First-principles data

DFT-r2SCAN predicts that Mn3Si (trimanganese silicide) (No. 225) has a modulus of rigidity (G) of 83 GPa and a modulus of elasticity of 217 GPa.

DFT-r2SCAN gives NbTi2CN2 (No. 186) a modulus of rigidity (G) of 186 GPa and a modulus of elasticity of 461 GPa.

DFT-r2SCAN predicts that Ac2Sn2O7 (Fd-3m) has a modulus of rigidity (G) of 77 GPa and a modulus of elasticity of 199 GPa.

DFT-r2SCAN gives TlInSe2 (thallium indium diselenide) (No. 160) a modulus of rigidity (G) of 21 GPa and a modulus of elasticity of 54 GPa.

DFT-r2SCAN gives Mg2GeS3 (No. 164) a modulus of rigidity (G) of 50 GPa and a modulus of elasticity of 123 GPa.

r2SCAN+U predicts that V2LiO5 (No. 36) has a modulus of rigidity (G) of 22 GPa and a modulus of elasticity of 61 GPa.

r2SCAN+rVV10 gives Sb8Se3S9 (P-1) a modulus of rigidity (G) of 16 GPa and a modulus of elasticity of 41 GPa.

DFT-r2SCAN predicts that HfSi3 (No. 63) has a modulus of rigidity (G) of 92 GPa and a modulus of elasticity of 223 GPa.

DFT-r2SCAN gives AgCuP2S2 (P31) a modulus of rigidity (G) of 32 GPa and a modulus of elasticity of 85 GPa.

DFT-r2SCAN predicts that Mg4GeP4 (No. 215) has a modulus of rigidity (G) of 32 GPa and a modulus of elasticity of 81 GPa.

r2SCAN+U gives VO2 (vanadium dioxide) (No. 87) a modulus of rigidity (G) of 61 GPa and a modulus of elasticity of 162 GPa.

DFT-r2SCAN gives Ta2CN (No. 194) a modulus of rigidity (G) of 205 GPa and a modulus of elasticity of 512 GPa.